Calculations on the gas-phase reaction MoCp2Cl2 → MoCpCl2 + Cp with r2SCAN-D4//PBE0-D3(BJ) (remark: not checked against measurements) yield a reaction enthalpy at 298 K of 233.6 kJ/mol.

Calculations on H_i defect in amorphous In-Ga-Zn oxide, cation ratio In:Ga:Zn = 1:1:4 (156-atom sample no. 5) with DFT-r2SCAN (remark: a learned potential made the glass; not checked against measurements; the RPA puts such levels lower in energy) yield a conduction band minimum minus the (+1/-1) transition level from the lowest formation energy over sites in each charge state (only the hydride included for -1) of -0.96 eV and an Ec − E(+1/-1), lowest-energy site for each charge state of -0.76 eV.